First-principles data

compound & space group & case & method & remark & result \\
\hline
dinickel germanide & P63/mmc & - & MGGAC & - & density of states within about 0.4 eV of the Fermi level 0.537 states/eV per atom \\
Sc4IrPt2Zn & R-3m & Mg substituting for Sc (8-fold site), 1 in 16 & r²SCAN+SOC & - & density of states within about 0.4 eV of the Fermi level 0.442 states/eV per atom \\
titanium monoaluminide & P3m1 & - & r²SCAN & - & density of states within about 0.4 eV of the Fermi level 0.818 states/eV per atom \\
TaNb2WCo12 & P3m1 & Hf_Nb (site 1 of 2), 1 in every 6 substituted & GGA-PBEsol & - & density of states within about 0.4 eV of the Fermi level 1.026 states/eV per atom \\
Ag5Al7 & P2/m & Si_Al (next to 7 Ag and 5 Al), 1 in every 14 substituted & TM & - & density of states within about 0.4 eV of the Fermi level 0.327 states/eV per atom \\
Mo3PtSe4Te4 & R3m & - & r²SCAN & - & density of states within about 0.4 eV of the Fermi level 0.320 states/eV per atom \\
W2V2S5Te3 & P3m1 & Mo_W (next to 6 Te), 1 in every 6 substituted & rev-vdW-DF2 & - & density of states within about 0.4 eV of the Fermi level 0.385 states/eV per atom; spin polarisation near the Fermi level -20.36 %; net spin moment of the cell 4.415 μB; largest spin moment on one atom 0.750 μB \\
TiTa2NbC3 & R3m & V_C (q = 0) (next to 3 Nb and 3 Ta), periodic cell with 28 atoms & mBEEF & - & density of states within about 0.4 eV of the Fermi level 0.520 states/eV per atom \\
FeZn6 & Fm-3m & Co substituting for Fe, 1 in 4 & GGA-PBEsol & - & density of states within about 0.4 eV of the Fermi level 0.360 states/eV per atom; spin polarisation near the Fermi level 1.04 %; net spin moment of the cell 4.72 μB; largest spin moment on one atom 1.499 μB \\
ZrNbCu2Si4 & P4mm & - & WC & - & density of states within about 0.4 eV of the Fermi level 0.220 states/eV per atom \\
nickel & - & Rh_Ni, 1 in every 27 substituted & GGA-PBEsol & - & density of states within about 0.4 eV of the Fermi level 1.491 states/eV per atom; spin polarisation near the Fermi level -63.01 %; largest spin moment on one atom 0.700 μB \\
hexagonal zirconium(II) oxide & - & Cu_Zr (6-fold site), 1 in every 18 substituted & GGA-PBEsol & - & density of states within about 0.4 eV of the Fermi level 0.234 states/eV per atom \\
Ag7Cu & Fm-3m & Co_Cu, 1 in every 4 substituted & SCAN+rVV10 & - & density of states within about 0.4 eV of the Fermi level 0.357 states/eV per atom; spin polarisation near the Fermi level -28.02 %; net spin moment of the cell 1.846 μB; largest spin moment on one atom 1.986 μB \\
Co3NiSi8 & P4/mmm & - & DFT-LDA & - & density of states within about 0.4 eV of the Fermi level 0.286 states/eV per atom \\
Ru2CuAl3 & P4/nmm & neutral Al vacancy (8-fold site), 24-atom cell & HSE & - & density of states within about 0.4 eV of the Fermi level 0.254 states/eV per atom \\
YPd4Ga8 & C2/m & V_Ga (q = 0) (14-fold site), periodic cell with 26 atoms & HSE12s & - & density of states within about 0.4 eV of the Fermi level 0.307 states/eV per atom \\
Ni4Cu3Al & Pmm2 & V_Cu (q = 0) (site 3 of 3), periodic cell with 32 atoms & HSEsol & - & density of states within about 0.4 eV of the Fermi level 0.477 states/eV per atom \\
Heusler TiCu2Al & - & Zn_Ti, 1 in every 8 substituted & r²SCAN+SOC & - & density of states within about 0.4 eV of the Fermi level 0.385 states/eV per atom \\
CaPtGa & P-6m2 & neutral Pt-on-Ga antisite, 36-atom cell & r²SCAN & - & density of states within about 0.4 eV of the Fermi level 0.499 states/eV per atom \\
HfTi3C2 & P63/mmc & - & r²SCAN & - & density of states within about 0.4 eV of the Fermi level 0.581 states/eV per atom \\
La2GaTe & Cmcm & Cd_Ga, 1 in every 8 substituted & MS-PBEl & - & density of states within about 0.4 eV of the Fermi level 0.787 states/eV per atom \\
Zr4GaGe7 & C2 & - & HSE & - & density of states within about 0.4 eV of the Fermi level 0.196 states/eV per atom \\
ScFeAl2 & P4/mmm & - & HSE & doubtful: the run may have ended in a false, metastable or unconverged electronic or spin state & density of states within about 0.4 eV of the Fermi level 0.422 states/eV per atom; spin polarisation near the Fermi level -0.24 %; largest spin moment on one atom 2.323 μB \\
Sc2SbBi & P63/mmc & Y substituting for Sc, 1 in 16 & HSE & doubtful & density of states within about 0.4 eV of the Fermi level 0.131 states/eV per atom \\
Sc4GaC2Sb & P-6m2 & V_C (q = 0), periodic cell with 32 atoms & r²SCAN+SOC & - & density of states within about 0.4 eV of the Fermi level 0.414 states/eV per atom \\
HfRuRhIn & F-43m & Ga substituting for In, 1 in 8 & r²SCAN & - & density of states within about 0.4 eV of the Fermi level 0.171 states/eV per atom \\
Sc3Rh4Ga & R-3m & neutral Ga-on-Sc antisite (14-fold site), 32-atom cell & r²SCAN+SOC & - & density of states within about 0.4 eV of the Fermi level 0.336 states/eV per atom \\
PtIn5 & I4/mcm & - & HSE & - & density of states within about 0.4 eV of the Fermi level 0.221 states/eV per atom \\
Ta7NbC8 & P2/m & B_C (site 4 of 4), 1 in every 16 substituted & r²SCAN & - & density of states within about 0.4 eV of the Fermi level 0.303 states/eV per atom \\
Fe3Pt5 & C2/c & - & GGA-PBEsol & - & density of states within about 0.4 eV of the Fermi level 0.853 states/eV per atom; spin polarisation near the Fermi level -37.55 %; largest spin moment on one atom 3.091 μB \\
Zr5Te4 & I4/m & Ti_Zr (7-fold site), 1 in every 15 substituted & BEEF-vdW & - & density of states within about 0.4 eV of the Fermi level 0.708 states/eV per atom \\
NiAgCu2Al6 & Cm & Ag_Al (q = 0) (site 3 of 6), periodic cell with 30 atoms & r²SCAN & - & density of states within about 0.4 eV of the Fermi level 0.212 states/eV per atom \\